First-principles data

[RPBE on r2SCAN geometries] Pd2Si in P-62m, Re on Si's site, the lowest of the inequivalent sites (remark: not checked against measurements): solution energy (against bulk Re and bulk Si) = 4.06 eV
[RPBE on r2SCAN geometries] TiSi₂ in Fddd, vanadium-on-Ti substitution (remark: not checked against measurements): solution energy (against bulk V and bulk Ti) = 0.28 eV
[PBEsol on r2SCAN geometries] V₂AlC in P6₃/mmc, Os(Al) center (remark: not checked against measurements): solution energy (against bulk Os and bulk Al) = 0.85 eV
[r²SCAN] TaSi₂ in P6₂22, Hᵢ center, most stable site, H next to 2 Si and 2 Ta, H taken from H2 gas (remark: not checked against measurements): solution energy (without zero-point energy) = 1.01 eV, solution energy (with zero-point energy) = 1.07 eV
[r²SCAN] ZrC in Fm3̄m, Os(Zr) center (remark: not checked against measurements): solution energy (against bulk Os and bulk Zr) = 4.53 eV
[r2SCAN+rVV10 on rescaled r2SCAN geometries] ZrN in Fm-3m, Br trapped at a vacancy of Zr, Br next to 6 N and 4 Zr, including the vacancy's formation, Br taken from HBr with release of H2, removed Zr referred to the pure element (remark: not checked against measurements): solution energy (without zero-point energy) = 7.30 eV, solution energy (with zero-point energy from r2SCAN) = 7.31 eV
[PBEsol on r2SCAN geometries] TaN in P6̄2m, Sn(N) center, rich limits set by the pure elements or spontaneous vacancies, ignoring other compounds (remark: not checked against measurements; may not be converged with the cell's size): solution energy (Ta-rich, Sn from bulk Sn) = 8.67 eV, solution energy (N-rich, Sn from bulk Sn) = 11.36 eV
[DD-PBE0 on r2SCAN geometries] Ni interstitial in a-Al₃O₃N, charge +1, Fermi level at mid-gap, mean over cells' lowest sites (remark: not checked against measurements; a learned potential made the glass; the glass settled further in some cells): solution energy (against a free Ni atom) = -2.48 eV
[optB86b-vdW on r2SCAN geometries] MoSi₂ in I4/mmm, Mn(Mo) center, rich limits set by the pure elements or spontaneous vacancies, ignoring other compounds (remark: not checked against measurements; may not be converged with the cell's size): solution energy (Mo-rich, Mn from bulk Mn) = 0.84 eV, solution energy (Si-rich, Mn from bulk Mn) = -0.53 eV
[optB86b-vdW on r2SCAN geometries] Ni₂Si in Pnma, Cu(Ni) center, the lowest of the inequivalent sites, rich limits set by the pure elements or spontaneous vacancies, ignoring other compounds (remark: not checked against measurements): solution energy (Ni-rich, Cu from bulk Cu) = 0.81 eV, solution energy (Si-rich, Cu from bulk Cu) = 0.01 eV
[PBEsol on rescaled r2SCAN geometries] Ta₅N₆ in P6₃/mcm, Cᵢ center, most stable site, C takes a site of N and pushes that atom out, C next to 1 N, host N displaced off the lattice sites, C taken from CH4 with release of H2 (remark: not checked against measurements; the real crystal is probably full of vacancies, unlike this ideal one): solution energy (without zero-point energy) = 5.22 eV, solution energy (with zero-point energy from r2SCAN) = 4.70 eV
[RPBE on r2SCAN geometries] Ta₄N₅ in I4/m, Li(Ta) center (remark: not checked against measurements): solution energy (against bulk Li and bulk Ta) = 0.06 eV
[optB86b-vdW on r2SCAN geometries] Mo₃Al in Pm3̄n, W(Mo) center (remark: not checked against measurements): solution energy (against bulk W and bulk Mo) = 0.22 eV
[PBEsol on r2SCAN geometries] an extra Mo atom in amorphous Na2Si2O5, charge +3, Fermi level at mid-gap, mean over cells' lowest sites (remark: not checked against measurements; a learned potential made the glass): solution energy (against bulk Mo) = 3.30 eV, solution energy (against a free Mo atom) = -3.82 eV
[PBEsol on r2SCAN geometries] Al₃Sc in Pm3̄m, Ca(Sc) center, rich limits set by the pure elements or spontaneous vacancies, ignoring other compounds (remark: not checked against measurements): solution energy (Al-rich, Ca from bulk Ca) = -0.62 eV, solution energy (Sc-rich, Ca from bulk Ca) = 1.27 eV
[optB86b-vdW on r2SCAN geometries] MoP in P6̄m2, Zn(P) center, rich limits set by the pure elements or spontaneous vacancies, ignoring other compounds (remark: not checked against measurements): solution energy (Mo-rich, Zn from bulk Zn) = 0.75 eV, solution energy (P-rich, Zn from bulk Zn) = 2.12 eV
[PBEsol on r2SCAN geometries] NbAl3 in I4/mmm, Na on Al's site, the lowest of the inequivalent sites (remark: not checked against measurements): solution energy (against bulk Na and bulk Al) = 2.57 eV
[optB86b-vdW on r2SCAN geometries] Ti₂AlN in P6₃/mmc, Mn(Al) center (remark: not checked against measurements): solution energy (against bulk Mn and bulk Al) = 1.37 eV
[PBEsol on r2SCAN geometries] Rh interstitial in a-La₂O₃, charge 0, mean over cells' lowest sites (remark: not checked against measurements; a learned potential made the glass; the glass settled further in some cells; an electronic state is unsure): solution energy (against bulk Rh) = 1.95 eV, solution energy (against a free Rh atom) = -4.72 eV
[r²SCAN] W₂C in P3̄1m, In(W) center, rich limits set by the pure elements or spontaneous vacancies, ignoring other compounds (remark: not checked against measurements): solution energy (W-rich, In from bulk In) = 2.65 eV, solution energy (C-rich, In from bulk In) = 2.61 eV
[optB86b-vdW on r2SCAN geometries] HfN in Fm3̄m, In(N) center, rich limits set by the pure elements or spontaneous vacancies, ignoring other compounds (remark: not checked against measurements): solution energy (Hf-rich, In from bulk In) = 7.57 eV, solution energy (N-rich, In from bulk In) = 9.23 eV
[optB86b-vdW on r2SCAN geometries] Mo₂C in Pbcn, Os(Mo) center, rich limits set by the pure elements or spontaneous vacancies, ignoring other compounds (remark: not checked against measurements): solution energy (Mo-rich, Os from bulk Os) = 1.17 eV, solution energy (C-rich, Os from bulk Os) = 0.89 eV
[r²SCAN] ScAl in Pm-3m, Cu on Al's site, rich limits set by the pure elements or spontaneous vacancies, ignoring other compounds (remark: not checked against measurements): solution energy (Sc-rich, Cu from bulk Cu) = -0.58 eV, solution energy (Al-rich, Cu from bulk Cu) = 0.40 eV
[optB86b-vdW on r2SCAN geometries] Ni₃Si in Pm3̄m, Wᵢ center (remark: not checked against measurements; it pushes an atom of Ni off its site): solution energy (against bulk W) = 4.63 eV